Simulation summary

At the r²SCAN level, an O atom (bonded to 3 Ga; 3.76 Å from the defect) at an O vacancy holding one H (charge +1; as H on metal; the missing O was bonded to 1 Ga and 2 Zn; nearest metals Ga at 1.6 Å, Zn at 2.0 Å, Zn at 2.1 Å, Zn at 3.4 Å and Ga at 3.6 Å) in low-density amorphous InGaZnO4 (5.24 g/cm³) (remark: such values missed their lab check; a learned potential made the glass) shows a quadrupole coupling C_Q of ¹⁷O of 4.28 MHz and a field-gradient asymmetry η of 0.72.